First-principles data

Calculations on tetragonal Al3Ni2Pd in P4/mmm with GGA-PBEsol yield a resistivity ρ at 300 K of 7.5 uOhm cm.

Calculations on monoclinic In4Sn in C2/m (under biaxial strain of +0.75% in the (001) plane) with r²SCAN yield a unit-cell parameter a of 5.632 Å, a b lattice parameter of 3.516 Å, a unit-cell parameter c of 13.52 Å, a theoretical density of 7.171 g/cm³, an average nearest-neighbor distance ⟨dNN⟩ of 3.256 Å and a minimum first-shell distance around In of 3.244 Å.

With BLYP, we obtain for rhombohedral AuCo2La in R3m an electronic DOS in a window of about ±0.2 eV centered on the Fermi energy of 0.651 states/eV per atom, an average Fermi velocity of 2.620 10⁵ m/s, a DOS spin polarization near EF of -34.99 % and a largest local magnetic moment (spin contribution) of 1.455 Bohr magnetons.

With DFT-LDA, we obtain for cubic AlAu2Ti in Fm-3m a formation energy of -0.50 eV atom⁻¹.

Calculations on monoclinic Hg2SeTe2Zn in Cm with r2SCAN+rVV10 yield a formation energy of -0.32 eV atom⁻¹.

With r²SCAN, we obtain for tetragonal YNbO4 in I41/a (+0.8% biaxial strain in the (001) plane) a wavenumber of the lowest-lying optical phonon at the Brillouin zone centre (negative if imaginary) of 114.0 cm-1, an average electronic part of the relative permittivity of 4.406, a direction-averaged n(0) of 2.099 and a refractive index difference ne − no of -0.072.

With r²SCAN, we obtain for β-MoGe2 in I4/mmm (+3% shear strain between [001] and [100]) (remark: without LO-TO splitting) a highest optical phonon frequency at Γ of 266 cm-1.

With MS-PBEl, we obtain for tetragonal Al4RuSc5 in P4/mmm (remark: doubtful: it includes the strain energy of another functional's geometry) a formation energy of -0.50 eV atom⁻¹.